Computed values

Formula, Space group, Case, Method, Remark, Result
Ga–P bond cleavage in Ga(OH)2(H2O)-PH2 (a cluster model of GaP) by HF in aqueous solution, -, "6 additional explicit waters, etchant concentration 1 mol L⁻¹, via initial coordination of the entering ligand to the metal, not the lowest route located", r2SCAN-D4/SMD//B3LYP-D4, "this method missed its lab check; the metal has fewer neighbors than in many solids, so may react far more easily than its film; the metal may hold too few waters; ωB97M-V's barriers on metals are below measured ones", Gibbs energy barrier at 25 °C (largest rise from the reactants or any minimum reached first) 65.4 kJ/mol
HfAl2O5 in non-crystalline form, -, "reaction Al-O + H2O → Al-OH + H-O of one molecule with one Al-O bond, at one 1.77 Å bond picked as typical, with the attacked Al bonded to 4 O, and the leaving O to 2 Al and 1 Hf at angles of 113° and 142° to the bond, in the product", r2SCAN+rVV10, a learned potential made the glass; other bonds change too; the attacked bond doesn't fully break, Bader charge of the attacked Al 2.50 e; Bader charge of the leaving O -1.52 e; Bader charge of the molecule's O -1.50 e; Bader charge of the transferred H 0.66 e
isolated slab with 5 metal-atom layers built from bulk P21/c HfO2 in the (-111) orientation, -, 4 O replaced by 2 F apiece on each surface per 44 Å² cell, r2SCAN+rVV10, the same calculation in HSE06 missed its lab check; the k-mesh can miss a band edge, "ionisation energy (from the bulk band edge, mean of both faces) 9.97 eV"
monoclinic YCI, C2/m, "r2SCAN-relaxed structure, b < a < c", r2SCAN+SOC + Boltzmann transport with a constant mean free path, "not checked against measurements; without dispersion, so weakly bound layers or chains may lie too far apart", "transverse orbital magnetoresistance Δρ/ρ (averaged over three axes, with field times mean free path at 100 T nm) 1.7 %; transverse orbital magnetoresistance Δρ/ρ (averaged over three axes, with field times mean free path at 1000 T nm) 57 %; longitudinal orbital magnetoresistance Δρ/ρ (averaged over three axes, with field times mean free path at 100 T nm) 1.1 %; longitudinal orbital magnetoresistance Δρ/ρ (averaged over three axes, with field times mean free path at 1000 T nm) 25 %"